With r²SCAN+rVV10, we obtain for the band of the C-C stretch of CH3 bonded to C (mixed with the rock of CH3 bonded to C; the higher in wavenumber of 2 such; 3 modes per cell) at the reacting site after the step O-H* + Hf(OiPr)4 → O-Hf(OiPr)3* + iPrOH on hydroxylated α-cristobalite SiO2(101) (single silanols, 4.9 OH/nm²) (1.6 nm² supercell) (remark: such values missed their lab check in r2SCAN+rVV10; the product may have lower forms) an ω_harm (intensity-weighted mean) of 1154 cm⁻¹ and a harmonic vibrational frequency upon H-to-D isotopic substitution of 914 cm⁻¹.